[HISS] interstitial H near the interface of HfO2 on GaN(0001), 0.1 Å into the GaN from interface 2, the N face, (000-1), of GaN against HfO2, bonded to 1 N at charge +1, bonded to 2 Hf at charge -1 (remark: one site in one model; the H stays a proton, with its electrons on the stack's own atoms; the same calculation in HSE06 missed its lab check): effective correlation energy U (charge 0) = -1.94 eV
[r²SCAN-D4/SMD//B3LYP-D4] cleavage of the Sn–O bond by H₃PO₄ in water for the Sn(OH)₃-OSn(OH)₃ cluster model of SnO₂, no extra explicit waters, [etchant] = 1 mol/L, route where the incoming group first coordinates the metal (remark: this method missed its lab check; includes the metal's uptake of water; the metal may hold too few waters; forms with a further bridge, which can be much lower, were left out): Gibbs energy of the third intermediate relative to the separated reactants (with the bond whole and a new group other than water on the metal, 25 °C) = -36.9 kJ/mol, Gibbs energy of the product complex relative to the separated reactants (25 °C) = -17.0 kJ/mol
[collision-limit rate theory on ωB97M-V//ωB97X-D3(BJ)] the gas-phase protolysis Ni(tmeda)Cl2 + HN(CH3)2 → Ni(N(CH3)2)(tmeda)Cl + HCl, tmeda: tetramethylethylenediamine (remark: this method missed its lab check on rates; no saddle was found, and the real rate may be far lower): log10 of an upper bound on the reaction probability per collision (100 °C, high-pressure limit) = -22.1, log10 of an upper bound on the reaction probability per collision (200 °C, high-pressure limit) = -17.7, log10 of an upper bound on the reaction probability per collision (300 °C, high-pressure limit) = -14.8, log10 of an upper bound on the reaction probability per collision (400 °C, high-pressure limit) = -12.8
[rev-vdW-DF2] pristine Al(111), ordered monolayer of the alcohol C10H5F17O (R-OH → RO* + ½ H2, R = 1H,1H,2H,2H-perfluorodecyl), 3.63 molecules/nm², 1 per cell (remark: this kind of calculation missed its lab check; such changes were mostly too negative; a thicker slab binds a little more weakly): change in work function on coating = 0.12 eV
[r²SCAN+rVV10] Mo(110) with 3.6 Cl per nm² on its terrace, etch step *MoCl + *Cl → MoCl2(g) (the Mo is an adatom, and takes Cl from the terrace), 1.12 nm² cell (remark: not checked against measurements; a higher saddle may lie on the way): activation barrier = 0.35 eV, reverse barrier (from the adsorbed products) = 0.51 eV
[r²SCAN+rVV10] monolayer SnSiSeTe adopting the SnS structure, with Si and Te located above Sn and Se, in a form that is relaxed from a start with the two planes slid opposite ways, and the metals close together between the chalcogens, on the polar form's lattice (remark: not checked against measurements; the gap closes away from the polar form, so it's sensitive to the k-mesh): energy relative to the polar form = -225.75 meV per 4-atom cell
[optB86b-vdW on r²SCAN geometries] NbAl3 (I4/mmm), La migration by the vacancy mechanism, on Al's site, paired with a vacancy of Al (remark: not checked against measurements): solute-vacancy binding energy (positive if they attract) = 1.20 eV
[DD-PBE0 on HSE06 geometries] hafnium zirconate (HfZrO₄) (#7), Y substituting for Hf (Y_Hf), polar orthorhombic phase, Hf and Zr in alternate (001) planes, charge +1, spin 1, about C1 symmetry, nucleus: O with 2 Hf at 2.06 to 2.12 Å and 1 Zr at 2.19 Å, 2.72 Å from the atom with the most spin (remark: a lower, rearranged state exists; the defect's images may have set the spin's place): isotropic ¹⁷O hyperfine coupling a = -2.63 MHz, axial ¹⁷O hyperfine coupling b (A∥ = a + 2b) = -3.49 MHz, quadrupole coupling eQVzz/h of ¹⁷O = 1.02 MHz, net spin on the atom (in its Voronoi cell) = 0.039 electrons
[HSE06 on r²SCAN+rVV10 geometries] polar orthorhombic (Pca21) ZrO₂ with Sn on 6.25% of the cation sites, -2% biaxial strain relative to the polar phase's (111) plane, lowest-energy orientation for this phase, one Zr₃₀Sn₂O₆₄ SQS cell (remark: not checked against measurements): highest filled level relative to the polar Pca21 film's (aligned at the anions) = 0.00 eV, lowest empty level relative to the polar Pca21 film's (aligned at the anions) = 0.00 eV
[r²SCAN on HSE06 geometries] m-hafnium(IV) oxide, Rh substituting for Hf (Rh_Hf), charge 0, spin 1/2, about C1 symmetry, nucleus: Hf with 7 O at 2.04 to 2.25 Å, 3.85 Å from the atom with the most spin (remark: hardly checked against measurements for such a metal; the isotropic part lacks core polarization): isotropic ¹⁷⁷Hf hyperfine coupling a = 4.34 MHz, axial ¹⁷⁷Hf hyperfine coupling b (A∥ = a + 2b) = 1.13 MHz
[harmonic transition-state theory on r²SCAN+rVV10//rev-vdW-DF2] loss of one H atom from adsorbed (CH₃)₃CNH₂ to the Ir(111) surface, leaving CH₃C(CH₂)(CH₃)NH₂* and H*, at a chlorine precoverage of 6.8 atoms per nm², slab cell with a surface area of 1.03 nm² (remark: the same calculation in rev-vdW-DF2 missed its lab check on clean surfaces' barriers; any barrier to entering the layer is left out; may be too fast, as any rise to the separated fragments isn't counted): log10 of the reaction probability per collision from the gas (300 °C, if the layer doesn't block it) = 0.0
[PBE0-D4//rev-vdW-DF2] the sublimation In2(C2H6NO)2(Et)4(s) → In2(C2H6NO)2(Et)4(g) (C2H6NO has SMILES NCC[O-]), molecular crystal, space group P21/c, 2 formula units per primitive cell, hypothetical packing copied from the Al analogue (remark: the same calculation in rev-vdW-DF2 missed its lab check on differences between like compounds): static sublimation energy (no vibrations) = 117.3 kJ/mol, sublimation enthalpy at 298 K = 113.6 kJ/mol, D4 dispersion part of the static sublimation energy = 112.3 kJ/mol
[RPBE//r²SCAN+rVV10] Si(110) with a monolayer of H (one on each outermost Si atom), etch step (*Si)(*SiH)2SiBr + HBr(g) → (*SiH)2SiBr2 + *SiH (HBr breaking the Si-Si back bond), A_cell = 1.25 nm² (remark: r2SCAN+rVV10 missed its lab check on barriers): activation barrier (from the adsorbed state) = 2.46 eV, transition-state energy (relative to the separated reactants) = 2.48 eV, reverse barrier = 2.53 eV
[DFT-PBEsol] a-InGaZnO₄ with 6.9 surface OH sites per nm², band of the bend of OH bonded to Ga and In (the 2nd highest in wavenumber of 4 such; one mode per cell) at the reacting site before the step O-H* + O-WF5* → (O)2WF4* + HF (earlier: WF6 binds at O-H and loses F as HF), 1.2 nm² per periodic cell (remark: such values missed their lab check in r2SCAN+rVV10; one small patch, and a learned potential made the glass): harmonic wavenumber = 1015 cm-1
[DFT (r2SCAN)] non-crystalline In–Ga–Zn oxide with [In]:[Ga]:[Zn] = 1:2:1, O atom (bonded to 1 In, 1 Ga and 1 Zn at 1.83 to 2.08 Å), melt-quench model no. 6, without defects (remark: such values missed their lab check; a learned potential made the glass): quadrupole coupling C_Q of ¹⁷O = 6.19 MHz, field-gradient asymmetry η = 0.35
[r²SCAN+rVV10] polar Pca2₁ phase of HfO₂ with 6.25 cat.% In and compensating vacancies on 1.56% of O sites, 0% biaxial strain relative to the polar phase's (001) plane, lowest-energy orientation for this phase, one Hf₃₀In₂O₆₃ SQS cell (remark: not checked against measurements): shortest edge of the pseudocubic cell = 5.028 Å, middle edge of the pseudocubic cell = 5.062 Å, longest edge of the pseudocubic cell = 5.232 Å
[r²SCAN+rVV10] organosilicate glass (SiCOH) with 25% of the bridging O atoms replaced by CH₂ (Si₃₂C₁₆O₄₈H₃₂ supercell), reaction Si-C + H2S → Si-SH + H-C of one molecule with one Si-C bond, for one 1.9 Å Si–C bond selected for low product energy, attacked Si coordinated by 1 O and 3 C, leaving C by 2 H and 2 Si, at 108°, 109° and 117° to the breaking bond (remark: the glass is a bond-switching model): zero-point correction to the energy of the molecule beside the bond before it reacts (relative to the free gas and the empty glass) = 0.10 eV, zero-point correction to the transition-state energy (relative to the free gas and the empty glass) = -0.02 eV, zero-point correction to the reaction energy (from the free gas and the empty glass) = 0.14 eV
[rev-vdW-DF2] α-cristobalite SiO2(101) with 4.9 single silanols per nm², band of the symmetric C-H stretch of CH3 bonded to N (6 modes per cell) at the reacting site after the step Mg-O-H* + Hf(NMe2)4 → Mg-O-Hf(NMe2)3* + HNMe2 (earlier: MgCp2 binds at O-H and loses Cp as CpH, then H2O replaces the grafted group's Cp with OH, releasing CpH), 1.6 nm² cell (remark: not checked against measurements; the product may have lower forms): infrared intensity (per cell, field normal to the surface) = 150 km/mol
[DFT-PBEsol] β-Si₃N₄(0001) with 6.0 NH₂/nm² and 6.0 NH/nm², band of the symmetric N-H stretch of weakly hydrogen-bonded NH2 bonded to Si (5 modes per cell) at the reacting site after the step N-H* + MoF6 → N-MoF5* + HF, 1.5 nm² per periodic cell (remark: not checked against measurements; other bonds also changed, which the equation doesn't show; the product may have lower forms): infrared intensity (per cell, field normal to the surface) = 24 km/mol
[ωB97X-D3(BJ)] transition state of the gas-phase oxidative addition Rh(hfac)(CO)2 + CH3CH2I → Rh(C2H5)(hfac)I(CO)2, singlet path; hfac: hexafluoroacetylacetonate: C-I distance (breaking bond) = 2.55 Å, C-I Mayer bond order (breaking bond) = 0.58, Rh-C distance (forming bond) = 2.56 Å, Rh-C Mayer bond order (forming bond) = 0.37, Rh-I distance (forming bond) = 2.58 Å, Rh-I Mayer bond order (forming bond) = 0.73
[DFT-PBEsol] bare Rh(111), band of the in-plane vibration of H bonded to three Rh (the lower in wavenumber of 2 such; 2 modes per cell) at the reacting site after the step H2 → H* + H* (H2 dissociates at a bond to H), 1.0 nm² cell (remark: such values missed their lab check in r2SCAN+rVV10; the product may have lower forms): harmonic wavenumber (intensity-weighted mean) = 773 cm-1
[DFT (r2SCAN)] Ge (Fd-3m) doped with 1.56 at.% substitutional Zn (6.8×10²⁰ cm⁻³), neutral dopants in a periodic supercell, undoped r2SCAN lattice parameters, without SOC, CBM taken at L (remark: not checked against measurements): number of free holes per dopant = 2
[DFT (r2SCAN)] amorphous In-Ga oxide (In:Ga = 1:5), O atom (bonded to 3 Ga; 2.87 Å from the defect) at interstitial H (charge -1; as H on metal; nearest metals Ga at 1.6 Å, Ga at 2.3 Å, Ga at 2.4 Å, Ga at 2.9 Å and In at 3.2 Å) (remark: such values missed their lab check; a learned potential made the glass; usually not the lowest form at this charge): quadrupole coupling C_Q of ¹⁷O = 6.28 MHz, field-gradient asymmetry η = 0.34
[r²SCAN ΔSCF] 4H-carborundum, Sc–vacancy complex (Sc_Si–V_C), 4H polytype, charge -1, on the C site with 4 Si at 1.88 to 1.90 Å and the Si site with 4 C at 1.88 to 1.89 Å, atom: Sc with 4 C at 2.15 to 2.90 Å and 1 Si at 2.70 Å, part of the defect (remark: such values missed their lab check, which had only other elements; the ground state's spin is unsure): core-level Sc 2p binding-energy shift (relative to Sc on Si's site at charge -1) = 0.05 eV, initial-state part of the Sc 2p shift (relative to Sc on Si's site at charge -1) = 0.50 eV, final-state (screening) part of the Sc 2p shift (relative to Sc on Si's site at charge -1) = -0.45 eV